Formula & Space group & System & Method & Remark & Result \\
\hline
GaAs & F-43m & (111) ISF, 2% biaxial compressive strain in the plane & HSE06 on r²SCAN geometries & - & electron potential-energy step across the fault, towards the cation face -0.006 eV \\
indium zinc oxide (amorphous, 1 In per 1 Zn) & - & Zn atom (bonded to 4 O at 1.96 to 2.06 Å), melt-quench model no. 3, without defects & HSE06 on r²SCAN geometries & such values missed their lab check; a learned potential made the glass & ⁶⁷Zn C_Q 18.2 MHz \\
an isolated pair of neutral Ni and Cs atoms & - & lowest electronic state found, relative to the separate atoms & scalar-relativistic MP2 & not checked against measurements & interaction energy at a separation of 0.45 Å 3114.1 eV; interaction energy at a separation of 0.6 Å 1213.7 eV; interaction energy at a separation of 0.7 Å 715.3 eV; interaction energy at a separation of 0.8 Å 429.6 eV; interaction energy at a separation of 0.9 Å 256.9 eV; interaction energy at a separation of 1 Å 154.9 eV \\
bare Ru(0001) slab & - & reaction Hf(OtBu)4 → C16H35HfO4* + H* (by C-H scission; Hf(OtBu)4 = tetrakis(tert-butoxo)hafnium) at a full inhibitor layer of butylphosphonic acid (bound by BuPO3H2 → PC4H10O3* + ½ H2; 5.7 per nm²), less one molecule per cell,, A = 1.57 nm² per cell & rev-vdW-DF2//r²SCAN+rVV10 & not checked against measurements; from a constrained structure, not a true saddle; the reference layer relaxed to a lower form & transition-state energy relative to the separated reactants 3.71 eV; surface reaction barrier starting from the adsorbed state 4.47 eV; change in transition-state energy due to the inhibitor (inhibited − uninhibited, most favorable site on each) 5.25 eV \\
B-Nb2O5 & C2/c & Ti dopant on a Nb site & r²SCAN with HSE06 band edges & a further charge may be stable; this method missed its lab check & highest thermodynamically stable charge state 3 e; lower end of the stable charge-state range -1 e \\
low-density amorphous InGaZnO4 (5.24 g/cm³) & - & H atom (of a hydroxyl; nearest O at 0.984 and 1.97 Å; its O has Zn at 1.96 Å (which has 3 O), Zn at 2.16 Å (5 O), In at 2.22 Å (3 O)) at interstitial H (charge -1; as a hydroxyl; nearest metals Zn at 2.3 Å, Zn at 2.6 Å, In at 2.9 Å, In at 3.0 Å and In at 3.3 Å) & r2SCAN & such values missed their lab check, which had only other elements; a learned potential made the glass; metals trap two of the electrons, and in HSE06 such forms are almost never as stable as charge +1 & ²H QCC (C_Q) 0.244 MHz; asymmetry parameter of the nuclear quadrupole interaction 0.03 \\
OH⁺ + SnCl(OH)2 + 2e⁻ fragmentation channel of gas-phase SnCl(OH)3 under electron impact & - & - & r²SCAN-D4//ωB97X-D3(BJ) & not checked against measurements & thermodynamic threshold (T = 0 K) 16.49 eV \\
TS1 of Si-N scission by NH3(aq) (silicon nitride modeled as the cluster Si(NH2)3-NHSiH3) & - & 3 further explicit waters, etchant at 1 mol/L, associative path; at this point: Si-N forms & B3LYP-D4/C-PCM & - & distance between the central Si and the leaving N 1.736 angstrom; imaginary frequency (absolute value) 122 cm⁻¹; Si···N distance for the bond being formed 2.530 angstrom; angle θ between the incipient bond and the bond to the leaving group (LG) 81 degrees \\
α-In2Se3-type monolayer of Ga2S3 in its polar form & - & the polar form is taken with its fourfold metal below and sixfold above, in an applied vertical field D/ε0, positive upward, atoms held fixed, steps are vacuum above minus below, without the applied field's own drop & r²SCAN+rVV10 & not checked against measurements & electrostatic potential step Δφ at 2 V/nm -120.8 mV \\
fcc Cu & - & - & r²SCAN with spin–orbit coupling & not checked against measurements & Fermi surface area (both spin channels included) 46.4 Å⁻²; average Fermi velocity 11.5 ×10⁵ m/s; density of states at the Fermi level 0.285 states/(eV atom) \\
gaseous Pt(CH3)2(CO) & - & - & ωB97X-D3(BJ) & - & permanent dipole moment 0.63 D \\
bare WC(0001), ending in W & - & reaction SiMe3(NMe2) → C5H14NSi* + H* (by C-H scission; SiMe3(NMe2) = (dimethylamino)trimethylsilane), A = 0.88 nm² per cell & r²SCAN+rVV10 & this method missed its lab check on barriers; a lower, reacted state exists & surface reaction barrier starting from the adsorbed state 0.32 eV \\
IrO2 & P42/mnm & migration of the Cu interstitial & optB86b-vdW on r²SCAN geometries & not checked against measurements; a structure wasn't relaxed in its final electronic state & activation energy for migration in the [001] direction 0.08 eV; 3D migration barrier 2.65 eV; dissolution energy of Cu at the rate-limiting saddle point (reference: bulk copper) 3.07 eV \\
interstitial H at the 52.2° Σ75 asymmetric GB in bcc Mo with (3 -4 0)/(2 -11 10) planes & - & site no. 107 of 210 in order of increasing energy from a machine-learning potential, 0.67 solutes per nm² & r2SCAN & - & min. H-Mo interatomic distance, d_min 1.83 angstrom; QTAIM (Bader) atomic charge of the H solute -0.55 e; V_Vor of solute H 9.2 Å3 \\
monoclinic HfO2 & - & pair made of a C dopant on an O site and a W dopant on a Hf site, charge -1, at a 4-fold site of O, C1 symmetry, local vibrational mode: the only one, mainly a stretch of W-C & HSE06 at r²SCAN's lattice & its lab check passed, but had no case like this & harmonic vibrational frequency 1000 cm⁻¹ \\
In-Ga-Zn oxide (amorphous, 5:1:6 metal atomic ratio) & - & Zn atom (bonded to 4 O; to 5 O without the defect; 2.34 Å from the defect) at an O vacancy (charge 0; the missing O was bonded to 2 In and 2 Zn; nearest metals Zn at 2.1 Å, In at 2.3 Å, Zn at 2.3 Å, In at 2.5 Å and Zn at 2.9 Å) & r2SCAN & such values missed their lab check; a learned potential made the glass; it may ionize in a larger cell & ⁶⁷Zn C_Q 45.6 MHz; asymmetry parameter of the nuclear quadrupole interaction 0.36 \\
gaseous Ir(acac)(CO)2 & - & name: (acetylacetonato)dicarbonyliridium & ωB97X-D3(BJ) & - & E_ZPE 3.593 eV \\
diamond cubic Si & Fd-3m & interstitial N next to interstitial O, in its lowest form at each charge & r2SCAN & - & (+/-) charge transition level above the VBM 0.75 eV; dε(+1/-1)/dP, referenced to the VBM -5 meV/GPa; rate of change with pressure of EC − ET for the (+1/-1) level -13 meV/GPa \\
amorphous Ta2O5 network & - & one H2O molecule, most favorable site in one cell, center to nearest glass atom 2.08 Å before insertion, shortest contact after insertion 1.52 Å for H–O, no thermal motion & r²SCAN+rVV10 & a learned potential made the glass; for the intact gas, which may also react with the glass & highest harmonic normal-mode frequency of the gas species with the glass network fixed 3270 cm⁻¹; 2nd highest guest harmonic frequency in the frozen-host approximation 2630 cm⁻¹; 3rd highest guest harmonic frequency in the frozen-host approximation 1570 cm⁻¹; 4th highest harmonic frequency of the guest (host atoms fixed) 980 cm⁻¹; 5th highest harmonic frequency of the guest (host atoms fixed) 820 cm⁻¹; 6th highest harmonic frequency of the guest (host atoms fixed) 570 cm⁻¹ \\
AsH3 adsorbed on fluorinated α-Al2O3(0001), with 15.3 bridging F per nm² & - & coverage 0.73 per nm², intact & r²SCAN+rVV10 & - & Q_Bader(adsorbate), net 0.02 e; vacuum-level change caused by the adsorbate 0.00 eV \\
wurtzite AlN & - & Ni dopant on an Al site, overall spin moment 2 μB when the defect charge is +1, 3 μB when it is 0 & r2SCAN & such values missed their lab check & ħΩ (charge +1, +1/0 configuration coordinate) 54 meV; Franck–Condon energy EFC in final charge state 0, from the ground-state geometry of initial charge state +1 0.49 eV; Huang-Rhys parameter for charge state 0, from the relaxed geometry of charge state +1 6.6; ħΩ (charge 0, +1/0 configuration coordinate) 60 meV; luminescence band width at 0 K for capture of an electron by the defect with charge +1 0.48 eV \\
layered hexagonal Al0.83Sc0.17N doped with 8.33 cat% Lu, held flat & - & unstressed, disorder represented by a single Al36Sc8Lu4N48 quasirandom cell & r2SCAN & not checked against measurements & a-axis lattice constant 3.412 angstrom; c-axis lattice parameter 4.298 angstrom \\
gaseous Se(OMe)2 & - & name: dimethoxoselenium & binary-encounter-Bethe (BEB) theory on Hartree-Fock orbitals with an ωB97M-V threshold & not checked against measurements & total electron impact ionisation cross-section at 70 eV 12.0 Å²; total electron impact ionisation cross-section at 100 eV 11.9 Å²; total electron impact ionisation cross-section at 200 eV 9.66 Å²; total electron impact ionisation cross-section at 500 eV 5.77 Å²; total electron impact ionisation cross-section at 1000 eV 3.52 Å² \\
surface-fluorinated monoclinic HfO2(-111) (F coverage: 18.3 atoms/nm²) & - & reaction Hf(py)2* + 4 F* → Hf vacancy + HfF4(py)2(g) (py = pyridine) at a top Hf atom (originally bonded to already come out onto the surface, 6.3 Å from its site, and has 6 F), 1.31 nm² supercell with the surface rebuilt & ωB97M-V//r²SCAN+rVV10 & not checked against measurements; crowded by its periodic images; the surface has many rebuilt forms, and lower ones may exist; the surface is metastable, as it has a lower form & etch product desorption energy 4.28 eV \\
gas-phase dissociative electron attachment e⁻ + TeH(iPr) → TeH⁻ + iPr & - & - & r²SCAN-D4//ωB97X-D3(BJ) & not checked against measurements & thermodynamic threshold (T = 0 K) -0.16 eV \\
CCHCH2CHC(ads) → CCHCHCHC(ads) + H(ads) on the Ir(111) surface & - & - & harmonic transition-state theory on optB88-vdW//rev-vdW-DF2 & the same calculation in rev-vdW-DF2 missed its lab check on barriers & log10 of the forward rate constant in s⁻¹ at 200 °C 2.7; log10 of the forward rate constant in s⁻¹ at 300 °C 4.5; log10 of the forward rate constant in s⁻¹ at 400 °C 5.8; common logarithm of the rate constant of the back reaction in s⁻¹ per site, at 300 °C and unit coverages 3.0 \\
COH* dissociation into OH* and C* on the Al-terminated γ-TiAl(110) surface & - & - & harmonic transition-state theory on r²SCAN+rVV10//rev-vdW-DF2 & the same calculation in rev-vdW-DF2 missed its lab check on barriers; the slab's lower magnetic state isn't used & log10 of the forward rate constant in s⁻¹ at 200 °C 12.1; log10 of the forward rate constant in s⁻¹ at 300 °C 12.2; log10 of the forward rate constant in s⁻¹ at 400 °C 12.3; common logarithm of the rate constant of the back reaction in s⁻¹ per site, at 300 °C and unit coverages -2.4 \\
α-cristobalite SiO2(101) with 4.9 single silanols per nm² & - & O atom (in C7H12HfNO2; bonded to O and Hf) of the adsorbed product of the step O-Hf(C5H5)(NMe2)2* + H2O2 → O-Hf(C5H5)(NMe2)(OOH)* + HNMe2 (earlier: HfCp(NMe2)3 binds at O-H and loses NMe2 as HNMe2), coverage 0.61 per nm² & r²SCAN ΔSCF on r²SCAN+rVV10 geometries & not checked against measurements; the product may have lower forms; less sure, as electrons probably drifted into a level that the hole pulls down & O 1s XPS chemical shift vs. O bonded to both H and O in the free H2O2 molecule -3.03 eV; final-state (screening) part of the O 1s shift (relative to O bonded to H and O in gaseous H2O2) -2.65 eV \\
the aqueous cleavage of the Si-O bond of Si(OSiH3)2(SiH3)-OSiH3 (a cluster model of silicon's native oxide) by HF with H3O⁺ & - & 3 further explicit waters, etchant at 1 mol/L, its parts already together, associative path & r²SCAN-D4/SMD//B3LYP-D4 & this method missed its lab check & Gibbs free energy of the reactant complex relative to the separated reactants at 25 °C 38.7 kJ mol⁻¹; G(TS1) − ΣG(isolated reactants) at 25 °C (Si–F bond formation and 3 H transfers) 62.8 kJ mol⁻¹; ΔG of the first intermediate (adduct) vs. separated reactants at 25 °C 53.6 kJ mol⁻¹; relative Gibbs energy of the adduct INT2 (25 °C, separated reactants as zero) 52.8 kJ mol⁻¹; Gibbs free energy of TS2 (Si–O bond cleavage) relative to the separated reactants at 25 °C 63.4 kJ mol⁻¹; relative Gibbs energy of the post-reaction complex (25 °C, separated reactants as zero) 28.5 kJ mol⁻¹ \\
amorphous In-Ga-Zn oxide (In:Ga:Zn = 1:2:1) & - & Ga atom (neighbours O at 1.85, 1.86 and 1.93 Å; H at 1.54 Å; nearest metal Ga at 2.86 Å; 1.54 Å from the defect) at interstitial H (charge -1; as H on metal; nearest metals Ga at 1.5 Å, Ga at 2.7 Å, In at 2.8 Å, Ga at 3.0 Å and Ga at 3.0 Å) & HSE06 ΔSCF on r²SCAN geometries & not checked against measurements; a learned potential made the glass; usually not the lowest form at this charge; includes a lasting rearrangement of the glass; without the cell's charged background, about 0.2 eV higher per unit of positive charge & EB(Ga 2p) − ⟨EB(Ga 2p, defect-free film)⟩ -0.64 eV \\
gas-phase DEA reaction MnBr2 + e⁻ → MnBr⁻ + Br & - & - & CCSD(T)//ωB97X-D3(BJ) & not checked against measurements & thermodynamic threshold (T = 0 K) 2.41 eV \\
gas-phase dissociative ionization e⁻ + RhMe(CO)3 → RhMe(CO)2 + CO⁺ + 2 e⁻ & - & - & r²SCAN-D4//ωB97X-D3(BJ) & not checked against measurements & thermodynamic threshold (T = 0 K) 15.44 eV \\